First-principles data

G₀W₀@r2SCAN predicts that NaBa2SrTi2Ta2O12 [P-4m2] has a narrowing of the bands at the Fermi level by G0W0 from r2SCAN of 9 %, an occupied bandwidth by G0W0 from r2SCAN of 0.32 eV and a quasiparticle weight Z at the Fermi level by G0W0 from r2SCAN of 0.55.